Within transition-state theory on rev-vdW-DF2//r2SCAN+rVV10, the reaction C3H9Si* + NH3 → C3H11NSi + H* at a full inhibitor layer of (dimethylamino)trimethylsilane (bound by SiMe3(NMe2) + H* → SiC3H9* + C2H7N; 0.7 per nm²) on methylated amorphous SiO2 with 2.8 Si-CH3/nm² and 1.4 OH/nm² (model of SiOCH) (in-plane cell area 1.45 nm², pressure of the gas 10 Pa) (remark: r2SCAN+rVV10 missed its lab check on layers' densities and losses; one patch of a glass that a learned potential made; the slab may have a lower form) is found to have an Arrhenius activation energy referenced to the adsorbed state at 250 °C of 1.34 eV, a log k (base 10, k in s⁻¹) for the surface reaction from the adsorbed state at 250 °C of -3.1, a log10(k_rev/s⁻¹) at 250 °C of 3.3, an Ea for desorption of the gaseous product (Arrhenius, 250 °C) of 0.73 eV, a log10 of the desorption rate constant of the gaseous product in s⁻¹ at 250 °C of 10.9 and a log10 of the reaction probability at 250 °C of -14.8. The reaction O-H* + SiMe3(OMe) → O-SiMe3* + MeOH (SiMe3(OMe) = methoxytrimethylsilane) on amorphous Al2O3 surface bearing 7.2 OH groups per nm² (in-plane cell area 1.11 nm², pressure of the gas 10 Pa) was studied in transition-state theory on HSE06-D3(BJ)//r2SCAN+rVV10 (remark: r2SCAN+rVV10 missed its lab check on sticking probabilities; crowded by its periodic images; one patch of a glass that a learned potential made; the slab has a lower form), where its Arrhenius activation energy referenced to the adsorbed state at 250 °C equals 1.27 eV, its log k (base 10, k in s⁻¹) for the surface reaction from the adsorbed state at 250 °C equals 0.5, its log10(k_rev/s⁻¹) at 250 °C equals 6.5 and its log10 of the reaction probability at 250 °C equals -8.5. The reaction SiMe2(nBu)(NMe2) → C8H20NSi* + H* (by C-H scission; SiMe2(nBu)(NMe2) = butyl(dimethylamino)dimethylsilane) on clean (0001) facet of Ru (in-plane cell area 1.01 nm², pressure of the gas 10 Pa) was studied in transition-state theory on r2SCAN+rVV10 (remark: this method missed its lab check on sticking probabilities; crowded by its periodic images), where its Arrhenius activation energy referenced to the adsorbed state at 250 °C equals 0.16 eV, its log10 A (s⁻¹), reaction from the adsorbed state, 250 °C equals 12.2, its log k (base 10, k in s⁻¹) for the surface reaction from the adsorbed state at 250 °C equals 10.6, its log10(k_rev/s⁻¹) at 250 °C equals 2.8 and its log10 of the reaction probability at 250 °C equals 0.0. Within transition-state theory on r2SCAN+rVV10, the reaction Hf(NMe2)4 → C8H23HfN4* + H* (by C-H scission; Hf(NMe2)4 = tetrakis(dimethylamido)hafnium) at a full inhibitor layer of butanoic acid (bound by nPrCOOH → C4H7O* + O* + ½ H2; 4.0 per nm²) on clean (110) facet of W (in-plane cell area 1.48 nm², pressure of the gas 10 Pa) (remark: not checked against measurements; an unconfirmed saddle; with estimated vibrations) is found to have an Arrhenius activation energy referenced to the adsorbed state at 250 °C of 0.67 eV, a log10 A (s⁻¹), reaction from the adsorbed state, 250 °C of 8.5, a log k (base 10, k in s⁻¹) for the surface reaction from the adsorbed state at 250 °C of 2.1 and a log10 of the reaction probability at 250 °C of -8.7. The reaction F* + H2 → H* + HF on TiN(111), with a full layer of F in the places of the next N (0.93 nm² cell, gas at 10 Pa) was studied in transition-state theory on rev-vdW-DF2//r2SCAN+rVV10 (remark: r2SCAN+rVV10 missed its lab check on barriers), where its Arrhenius activation energy referenced to the adsorbed state at 250 °C equals 1.85 eV, its log k (base 10, k in s⁻¹) for the surface reaction from the adsorbed state at 250 °C equals -9.0, its log10(k_rev/s⁻¹) at 250 °C equals 12.7 and its log10 of the reaction probability at 250 °C equals -20.8. Within transition-state theory on rev-vdW-DF2//r2SCAN+rVV10, the reaction Hf(NMe2)4 → C8H23HfN4* + H* (by C-H scission; Hf(NMe2)4 = tetrakis(dimethylamido)hafnium) at a full inhibitor layer of hexafluoroacetylacetone (enol) (bound by Hhfac → C5HO2F6* + ½ H2; 2.7 per nm²) on clean (111) facet of Cu (in-plane cell area 1.48 nm², pressure of the gas 10 Pa) (remark: not checked against measurements; the inhibitors move aside, over an unknown barrier; with estimated vibrations) is found to have an Arrhenius activation energy referenced to the adsorbed state at 250 °C of 1.08 eV, a log k (base 10, k in s⁻¹) for the surface reaction from the adsorbed state at 250 °C of -0.5, a log10(k_rev/s⁻¹) at 250 °C of 7.7 and a log10 of the reaction probability at 250 °C of -15.9. Within transition-state theory on r2SCAN+rVV10, the reaction N-H* + Ru(EtCp)2 → N-Ru(EtCp)* + EtCpH (Ru(EtCp)2 = bis(ethylcyclopentadienyl)ruthenium) at a full inhibitor layer of hexafluoroacetylacetone (enol) (bound by Hhfac + NH2* → C5HO2F6* + NH3; 1.7 per nm²), less one molecule per cell, on a-Si3N4 with 4.3 NH2/nm² and 4.3 NH/nm² (in-plane cell area 1.16 nm², pressure of the gas 10 Pa) (remark: not checked against measurements; its edge-sharing tetrahedra may be unusually reactive; one patch of a glass that a learned potential made; the slab has a lower form; with estimated vibrations) is found to have an Arrhenius activation energy referenced to the adsorbed state at 250 °C of 2.52 eV, a log10 A (s⁻¹), reaction from the adsorbed state, 250 °C of 12.9, a log k (base 10, k in s⁻¹) for the surface reaction from the adsorbed state at 250 °C of -11.4, a log10(k_rev/s⁻¹) at 250 °C of 5.7, an Ea for desorption of the gaseous product (Arrhenius, 250 °C) of 1.23 eV and a log10 of the prefactor of desorption of the gaseous product in s⁻¹ at 250 °C of 18.4. Within transition-state theory on ωB97M-V//r2SCAN+rVV10, the reaction O-H* + Hf(NMe2)4 → O-Hf(NMe2)3* + HNMe2 (Hf(NMe2)4 = tetrakis(dimethylamido)hafnium) at a full inhibitor layer of hexamethyldisilazane (bound by SiMe3(NHSiMe3) + H* → SiC3H9* + SiC3H11N; 2.5 per nm²), less one molecule per cell, on amorphous HfO2 surface bearing 6.7 OH groups per nm² (in-plane cell area 1.19 nm², pressure of the gas 10 Pa) (remark: not checked against measurements; from a constrained structure, not a true saddle; one patch of a glass that a learned potential made; the top may be a constrained point on the way into the layer; with estimated vibrations) is found to have an Arrhenius activation energy referenced to the adsorbed state at 250 °C of 0.15 eV, a log k (base 10, k in s⁻¹) for the surface reaction from the adsorbed state at 250 °C of 10.6, a log10(k_rev/s⁻¹) at 250 °C of 9.6 and a log10 of the reaction probability at 250 °C of 0.0.